Q: What does HSE give for a Ge-centred dangling bond with Si₂Ge back-bonds near the SiO₂/Si₀.₇₅Ge₀.₂₅(001) interface with Si₀.₇₅Ge₀.₂₅ at its own relaxed lattice constant (0.9 Å into the Si0.75Ge0.25 from interface 1, total charge 0, reaction: Ge• + HCl → Ge-Cl + H) (remark: one path at one site in one model; the released atom ends up bonded, not free; an end point may not be fully relaxed; more than one step, with one saddle converged; not checked against measurements)?
A: The relative energy of the transition state (zero: separated neutral dangling bond and HCl gas molecule) is 1.48 eV.